Simulation summary

GGA-PBEsol predicts that V_Al (q = 0) (site 1 of 5) in Ag3Al5 [P4mm] (32-site supercell) has a density of states within about 0.4 eV of the Fermi level of 0.304 states/eV per atom.
r2SCAN+D3(BJ)-ATM predicts that Te_Br in Fr4ClBr3 [Pm-3m] (on 1 of 12 sublattice sites) has a net spin moment of the cell of 1 μB and a largest spin moment on one atom of 0.797 μB.
r2SCAN+SOC gives the (11-20) facet of PtCuAl [P-3m1] (6.4 Å thick) (remark: doubtful: it includes the strain energy of another functional's geometry) a surface energy of 1.50 J/m².
r²SCAN predicts that Rb2KTaNb2O9 [P3m1] has an energy of formation of -2.77 eV per atom.
EAM (force field) predicts that Pd3Pt3CoAl2 [Cm] (remark: doubtful: it relaxed to a cell whose proportions differ from the given one's by over 8%) has a bulk modulus of 215 GPa.
GGA-PBEsol gives Ni_Li in lithium cuprate (Li2CuO2) [C2/m] (on 1 of 12 sublattice sites) (remark: doubtful: the moment doesn't fit the electron count, so bands are partly filled on this k-mesh) a density of states within about 0.4 eV of the Fermi level of 0.267 states/eV per atom, a spin polarisation near the Fermi level of -27.11 %, a net spin moment of the cell of 4.115 μB and a largest spin moment on one atom of 1.044 μB.
r²SCAN predicts that the (001) facet of Li3Ba2TaN4 [C2/c] (19.2 Å thick) has an electron affinity of 1.07 eV.
r²SCAN predicts that Hf_i (q = 0) in La2HfRh4Ge3 [P-4m2] (30-site supercell) has a largest shift of a host atom of 1.324 Å.
PET-MAD-S 1.6 (machine-learned potential) gives ScTi7As8 [Cm] an energy of formation of -1.12 eV per atom.
GGA-PBEsol predicts that Se_i (q = 0) in La5Pb3Se [P6_3/mcm] (36-atom supercell, elemental reference states) has a defect formation energy of -1.39 eV.
WC predicts that Re_Co in B2 CoGa [Pm-3m] (on 1 of 16 sublattice sites) (remark: doubtful: it includes the strain energy of another functional's geometry) has a substitution energy of 1.37 eV.
GGA-PBEsol gives Pt_Rh (site 2 of 2) in NbRh [P2/m] (on 1 of 12 sublattice sites) a substitution energy of -0.59 eV.
HSE06+D3(BJ) gives VB2F8 [C2/m] a computed gap between filled and empty levels of 5.138 eV and a largest spin moment on one atom of 2.736 μB.
PET-OMAD-S (machine-learned potential) predicts that BaYPt2 [P4/mmm] has an energy of formation of -0.90 eV per atom.
HSE gives the (100) surface of Au3Ag8 [C2/m] (4.4 Å film) (remark: doubtful) a density of states within about 0.2 eV of the Fermi level of 0.275 states/eV per atom.
HISS predicts that Ge5Si4C [Imm2] (remark: doubtful: the average over energy may be far from the value at the Fermi level itself, and can even change the other way) has a density of states within about 0.4 eV of the Fermi level of 0.010 states/eV per atom.
MS0 gives Ga3AlN2As2 [Cm] a density of states within about 0.2 eV of the Fermi level of 0.111 states/eV per atom.
GGA-PBEsol predicts that MnBiS2Br [C2/m] (remark: not the ground state) has a volume of 22.5 Å³ per atom.
GGA-PBEsol gives Bi_Se (4-fold site) in sodium tetraselenide (NaSe2) [I-42d] (on 1 of 32 sublattice sites) a substitution energy of 0.77 eV.
HSE predicts that the (11-20) facet of Cd4ZnSSe4 [R3m] (8.4 Å thick) has a mean distance to the nearest neighbour of 2.517 Å, a distance between the film's outermost nuclei of 6.980 Å and a shortest distance between two atoms of 2.401 Å.
GGA-PBEsol gives Ga substituting for Pb (site 1 of 2) in Pb3Cd2S5 [C2/m] (1 in 9) a substitution energy of 0.72 eV.
r²SCAN predicts that V_Ga (q = 0) (12-fold site) in ScZnGa5 [P4/mmm] (28-site supercell) has a density of states within about 0.4 eV of the Fermi level of 0.332 states/eV per atom.
GGA-PBEsol gives Pd_Pt (q = 0) (site 4 of 4) in Pt9Pd2Sb [P4/mmm] (24-atom supercell, elemental reference states) a defect formation energy of -0.24 eV.
optB88-vdW gives the (100) facet of SrHfIr2Al [I-4m2] (4.2 Å thick) a density of states within about 0.2 eV of the Fermi level of 0.812 states/eV per atom.